First-principles data

Calculations on Ge substituting for Sn in Cu2HgSnSSe3 in Cm (1 in 4) with BEEF-vdW (remark: doubtful: it includes the strain energy of another functional's geometry) yield an energy of substitution of 0.3 eV.
Calculations on MoPtPdNi in P4mm with r²SCAN yield a density of states N(E) averaged over approximately EF ± 0.4 eV of 0.840 states/eV per atom.
With MS-B86bl, we obtain for a (100) film of PtSiS (about 9 Å thick) a valence band maximum below the vacuum level of 4.8 eV.
Calculations on AuCrF6 in R-3 with SCAN0 yield a calculated energy separation between the highest filled and lowest empty states of 3.549 eV and a maximum atom-resolved spin moment of 2.783 Bohr magnetons.
Calculations on Hg4Cd2MgTe7 in P1 with r²SCAN yield a cell parameter a of 4.643 Å, a b-axis length of 10.34 Å and a unit cell dimension c of 11.35 Å.
Calculations on a (110) film of Ru2WTi3 (about 9 Å thick) with PBEsol+DMFT yield a largest lasting magnetic moment of any d shell in the paramagnetic regime of 0.149 Bohr magnetons, a largest unscreened (instantaneous) d-shell local moment of 1.595 Bohr magnetons and a quasiparticle mass renormalization of 1.107.
With PBEsol, we obtain for magnesium at the silicon position (MgSi) in SiO2 in P6322 (25% Mg) a total spin magnetic moment of the cell of 2 Bohr magnetons and a maximum atom-resolved spin moment of 0.439 Bohr magnetons.
With HSE06, we obtain for the (101) face of SnZr2 in I4/mcm (6.6 Å film) a calculated electronic band gap of 0.0 eV.
Calculations on a neutral rhodium monovacancy (VRh) in Bi2Rh3S2 in R-3m (28-atom cell) with r2SCAN-L yield a density of states N(E) averaged over approximately EF ± 0.4 eV of 0.497 states/eV per atom.
With MGGAC, we obtain for the (0001) face of Mo4Ti in R-3m (13.6 Å film) a vacuum work function of 4.0 eV.
With BEEF-vdW, we obtain for the (101) surface of Sc5IrPt4 in P4/mmm (12.8 Å film) (remark: doubtful: it includes the strain energy of another functional's geometry) an E_surf of 1.8 J m⁻².
Calculations on W2TiMoTe8 in P-6m2 with BEEF-vdW yield a density of states N(E) averaged over approximately EF ± 0.4 eV of 0.289 states/eV per atom.
With PET-OMat-S (machine-learned potential), we obtain for Rh5Ta4 in I4/mmm a ΔEf of -0.5 eV per atom.
With r²SCAN, we obtain for Al3NiPt2Hf3 in P31m a density of states N(E) averaged over approximately EF ± 0.4 eV of 0.325 states/eV per atom.
With HSE06, we obtain for niobium at the vanadium position (Nb_V) in wolframite-type VInO4 (1 in 4) (remark: doubtful: it includes the strain energy of another functional's geometry) an energy of substitution of -1.8 eV.
With PBEsol+SOC, we obtain for scandium at the calcium position (ScCa) in AlCa3Na3Sb4 in P63mc (1 in 12) (remark: doubtful: the moment doesn't fit the electron count, so bands are partly filled on this k-mesh) a total spin magnetic moment of the cell of 0.507 Bohr magnetons, a maximum atom-resolved spin moment of 0.217 Bohr magnetons and a max. abs. orbital moment on a single atom of 0.006 Bohr magnetons.
Calculations on Ni2Y2Te in P-6m2 with SevenNet-0 (machine-learned potential) yield a second-order elastic constant C44 of 31.28 GPa, a νH of 0.329, a vL (polycrystal) of 3.994 km s⁻¹, a polycrystalline transverse sound velocity of 2.017 km s⁻¹ and a Debye temperature from elastic constants of 238.8 K.
Calculations on iridium at the niobium position (IrNb) in fergusonite NbLaO4 (1 in 4) with r2SCAN+D3(BJ) (remark: doubtful: the result may have an error that comes from the set-up or the analysis) yield a maximum atom-resolved spin moment of 0.922 Bohr magnetons.
With PBEsol, we obtain for the (111) face of NiCo3 in Pm-3m (6.0 Å film) a vacuum work function of 5.2 eV.
Calculations on Ca2MgNi2 in P4/mbm with HSE03 yield a density of states N(E) averaged over approximately EF ± 0.4 eV of 0.504 states/eV per atom.
Calculations on Ag3Au2 in Fdd2 with r2SCAN+SOC yield a density of states N(E) averaged over approximately EF ± 0.2 eV of 0.271 states/eV per atom.
With HSE06, we obtain for tantalum at the titanium position (TaTi) in Cu2Ti in Fd-3m (1 in 8) a density of states N(E) averaged over approximately EF ± 0.4 eV of 0.460 states/eV per atom, a spin polarization ratio near the Fermi energy of -5.72 % and a maximum atom-resolved spin moment of 1.671 Bohr magnetons.
With HSE06, we obtain for barium at the niobium position (BaNb) in AlB2-type NbB2 (1 in 8) a density of states N(E) averaged over approximately EF ± 0.4 eV of 0.288 states/eV per atom.
Calculations on palladium at the gold position (PdAu) in AuY2 in Pnma (1 in 8) with PBEsol yield an energy of substitution of 0.2 eV.